First-principles data

[PBEsol] CoPt2Si6 in #71: density = 7.770 g/cm³, mean distance to the nearest neighbour = 2.346 Å, lattice constant a = 3.919 Å, lattice constant b = 5.694 Å, lattice constant c = 11.83 Å, mean distance from the Pt site to its 8 nearest neighbours = 2.484 Å
[PBEsol] LiBiO3 in R-3: density = 7.042 g/cm³, mean distance to the nearest neighbour = 2.098 Å
[r2SCAN] CaB6 in Pm-3m, -2.25% uniaxial strain along [001]: density = 2.511 g/cm³, mean distance to the nearest neighbour = 1.849 Å, shortest distance from B to its first shell of neighbours = 1.626 Å, longest distance from B to its first shell of neighbours = 1.747 Å, mean transverse strain = 0.033 % [experimental value: unstrained CaB6 (Pm-3m): density 2.45 g/cm³]
[PBE] ordered Sn0.5Si0.5O2 in #20: density = 3.343 g/cm³, mean distance to the nearest neighbour = 1.693 Å, lattice constant a = 7.432 Å, lattice constant b = 7.443 Å, lattice constant c = 7.571 Å, mean distance from the Sn site to its 4 nearest neighbours = 1.957 Å
[r2SCAN] NbSiC2 in #186: density = 4.901 g/cm³, mean distance to the nearest neighbour = 1.964 Å, lattice constant a = 3.226 Å, lattice constant c = 21.80 Å, mean distance from the Nb site to its 4 nearest neighbours = 2.072 Å
[PBEsol] GeTiO3 in #99: density = 4.522 g/cm³, mean distance to the nearest neighbour = 1.902 Å, lattice constant a = 3.716 Å, lattice constant c = 4.482 Å, mean distance from the Ge site to its 12 nearest neighbours = 2.725 Å
[r2SCAN] AgPbLaTeO6 in #216: density = 7.868 g/cm³, mean distance to the nearest neighbour = 2.150 Å, lattice constant a = 8.301 Å, mean distance from the Pb site to its 12 nearest neighbours = 2.939 Å
[PBEsol] Ba2PbHfO6 in #225: density = 8.435 g/cm³, mean distance to the nearest neighbour = 2.247 Å, lattice constant a = 8.414 Å, mean distance from the Hf site to its 6 nearest neighbours = 2.053 Å